Simulation summary

At the LAK on r2SCAN geometries level, an O atom (bonded to 1 In, 1 Ga and 1 Zn; 3.80 Å from the defect) at interstitial H (charge -1; as a hydroxyl; nearest metals Zn at 2.5 Å, Zn at 2.6 Å, Ga at 2.7 Å, Zn at 2.8 Å and Ga at 3.2 Å) in amorphous InGaZnO4 (cooled at 3 K/ps) (remark: such values missed their lab check; a learned potential made the glass; metals trap two of the electrons, and in HSE06 such forms are almost never as stable as charge +1; includes a lasting rearrangement of the glass) shows a quadrupole coupling C_Q of ¹⁷O of 4.13 MHz.